DFT results

According to r2SCAN+rVV10, CF2 adsorbed on TiN(111), with a full layer of F in the places of the next N (coverage 1.08 per nm², intact) (remark: an idealized termination; a bond of the surface opens) has a length of the shortest adsorbate-to-surface C-Ti bond of 2.11 angstrom and a largest change in C–F bond distance upon adsorption of 0.008 angstrom.
At the rev-vdW-DF2 level, C6H6(ads) on Ti5Si3(0001) with Si/Ti termination (remark: the program warned about an electronic state) shows a d(C_ads–Ti_surf), shortest of 2.21 angstrom and an adsorbate C–C bond length of 1.44 angstrom.